Simulation summary

Mg2Fe2Se5 in Pmmn | r2SCAN+rVV10 | maximum local moment m_max: 3.26 μB | μ_0M: 0.00 T | lowest energy among non-FM spin configurations, referenced to FM: -430 meV per magnetic atom
CaIn4S5 in Imm2 | r2SCAN+rVV10 | magnetic moment: 0.00 Bohr magnetons per atom
trigonal S4Zn2Zr in P-31m, no. 162 | r2SCAN+rVV10 | density: 3.94 g/cm3 | energy above the convex hull of competing phases: 129 meV per atom | E_coh: 4.29 eV atom⁻¹
monoclinic Mo2O7Sn in P21/c, no. 14 | r2SCAN+rVV10 | maximum local moment m_max: 0.06 μB | μ_0M: 0.01 T | magnitude of the spin polarisation of the Fermi-level density of states: 18 %
monoclinic La2MgPtSe5 in P21/c, no. 14 | r2SCAN+rVV10 | density: 6.51 g/cm3 | energy above the convex hull of competing phases: 131 meV per atom | E_coh: 4.91 eV atom⁻¹
triclinic BiO4Ta in P-1, no. 2 | G0W0 from r2SCAN (with r2SCAN's spin-orbit coupling added) | theoretical lowest direct G₀W₀ quasiparticle gap including SOC: 4.12 eV | theoretical energy of the minimum direct gap above E_g in G₀W₀ with SO coupling: 0.00 eV
monoclinic SeSiTe in P21/c, no. 14 | r2SCAN+rVV10 | density: 4.24 g/cm3 | E_coh: 3.63 eV atom⁻¹
HfZnP in Pnma | r2SCAN+rVV10 | cell volume per atom: 15.9 Å3/atom
orthorhombic Cu4O21Sr7Tc6 in Fmmm, no. 69 | r2SCAN+U | cell volume per atom: 13.7 Å3/atom
PrMn2GeSi in I4mm, (112) surface | r2SCAN meta-GGA | surface energy: 1.32 J m-2
monoclinic Nb2O7Si in P2, no. 3 | r2SCAN+rVV10 | cell volume per atom: 12.8 Å3/atom
BaMg2Sn in P4/nmm | r2SCAN meta-GGA | Fermi-level density of states: 0.16 per eV per atom